Computed values

With PBEsol+D3, we obtain for Ga2Al4P3Sb3 (space group P-4m2) (-3.6% biaxial strain in the (001) plane) a theoretical band gap of 0.19 eV.